Simulation summary

Compound	Symmetry	Method	Remark	CBM effective mass [m_0]
tetragonal ordered NaKS0.5Se0.5	P4mm	AK13	-	0.57
MgWSe4	C2/c	DFT (r2SCAN)	doubtful: the gap is so narrow that the bands may be inverted	0.76
tetragonal Ba4SbTe2Br	I4/mmm	DFT (r2SCAN)	doubtful	0.38
monoclinic Ac4AsPH4Br2	C2/m	TM	-	0.36
monoclinic ordered Y2In0.5Ga0.5N3	P2/m	LMBJ	doubtful	0.47
orthorhombic CaCd2ZnO4	Imma	DFT (PBEsol)	-	0.23
monoclinic Cs2ScInTe4	C2	r2SCAN+D3(BJ)-ATM	-	0.64
trigonal CsZnBiBr6	P312	SOGGA	-	0.87
rhombohedral LiFeO3	R-3	DFT (r2SCAN)	doubtful	5.60
triclinic ScBiS2	P1	hybrid DFT (HSE06)	-	0.47
monoclinic ordered Cu2Sn0.5Si0.5S3	Cm	DFT (r2SCAN)	-	0.19
tetragonal Hg2SiSe4	I-4	DFT (r2SCAN)	-	0.15